Computed values

Task: estimate the HSE result for a gold-for-magnesium substitution (AuMg) in orthorhombic ordered Mg0.5Zn0.5O (Pmc2_1) (atomically ordered alloy).
Answer: minimum Au–O interatomic distance in charge state +2 1.99 angstrom, distance of the Au atom from the lattice site, charge +2 0.40 angstrom, minimum Au–O interatomic distance in charge state +1 2.07 angstrom, distance of the Au atom from the lattice site, charge +1 0.27 angstrom, minimum Au–O interatomic distance in charge state 0 2.04 angstrom and distance of the Au atom from the lattice site, charge 0 0.52 angstrom

Q: What does HSE give for interstitial Au in MgAl2O4 spinel (Fd-3m)?
A: The minimum Au–O interatomic distance in charge state +5 is 1.94 angstrom, the minimum Au–O interatomic distance in charge state +4 is 1.97 angstrom, the minimum Au–O interatomic distance in charge state +3 is 1.85 angstrom, the minimum Au–O interatomic distance in charge state +2 is 1.86 angstrom, the minimum Au–O interatomic distance in charge state +1 is 1.88 angstrom and the minimum Au–O interatomic distance in charge state -1 is 2.23 angstrom.

Task: estimate the HSE result for Au on La's site in hexagonal La2O3 (P-3m1).
Answer: minimum Au–O interatomic distance in charge state +4 2.04 angstrom, distance of the Au atom from the lattice site, charge +4 0.21 angstrom, minimum Au–O interatomic distance in charge state +3 1.98 angstrom, distance of the Au atom from the lattice site, charge +3 1.11 angstrom, minimum Au–O interatomic distance in charge state +2 1.98 angstrom and distance of the Au atom from the lattice site, charge +2 1.09 angstrom

Task: estimate the HSE result for a gold-for-niobium substitution (AuNb) in ferroelectric lithium niobate (R3c) (remark: this charge state isn't settled).
Answer: minimum Au–O interatomic distance in charge state +1 1.96 angstrom, distance of the Au atom from the lattice site, charge +1 0.22 angstrom, minimum Au–O interatomic distance in charge state 0 1.97 angstrom, distance of the Au atom from the lattice site, charge 0 0.17 angstrom, minimum Au–O interatomic distance in charge state -2 1.98 angstrom and distance of the Au atom from the lattice site, charge -2 0.14 angstrom